AlV4Se8 (No. 216) by r2SCAN => volume 21.2 Å3/atom
LaAlF6 (No. 166), (11-20) surface by r2SCAN => E_vac − E_VBM 9.52 eV
Ra2PbTiO6 (No. 225) by HSE06 => calculated smallest valence-to-conduction band separation at the same k-point 2.66 eV
Li4MgZr15N20 (I4/m) by r2SCAN => theoretical density 6.10 g cm⁻³, energy relative to the most stable decomposition products 8 meV atom⁻¹, atomisation energy per atom 6.50 eV/atom, total density of states (TDOS) at EF 0.17 per eV per atom
Zr6PtPb2 (No. 189) by r2SCAN => ΔEf -0.51 eV/atom
Bi2O3 (P-421c), (101) surface by r2SCAN+rVV10 => E_vac − E_VBM 4.98 eV
cooperite (platinum(II) sulfide), (101) surface by r2SCAN => E_vac − E_VBM 5.68 eV
In2SnTe2Se2 (No. 164) by r2SCAN+rVV10 => theoretical density 5.39 g cm⁻³, energy relative to the most stable decomposition products 56 meV atom⁻¹, atomisation energy per atom 3.18 eV/atom
Fe3Co4 (No. 123) by phonons alone in PBEsol, with the spins held in order, at 300 K => phonon-limited electron mean free path at 300 K 53.4 nm, phonon contribution to the electrical resistivity at 300 K 2.81 μΩ-cm
Mn3CrO4 (No. 65) by r2SCAN+U => G 62 GPa, elastic modulus (E) 163 GPa
Au3Hg (No. 194), (10-10) surface by r2SCAN => work function Φ 4.82 eV
Ru2B (No. 136) by HSE06 => calculated energy band gap 0.00 eV
CrMn4Cu2Al5Si6 (P4mm) by r2SCAN => G 136 GPa, elastic modulus (E) 327 GPa
tetragonal barium carbide by r2SCAN => total magnetic moment per atom 0.00 Bohr magnetons per atom
CsLaSiO4 (No. 14) by r2SCAN => ΔEf -3.07 eV/atom
LiNbB4 (No. 191) by r2SCAN => G 121 GPa, elastic modulus (E) 287 GPa